double perovskite IrCoLa2O6 / r2SCAN+U / magnetic moment: 0.4 μB per atom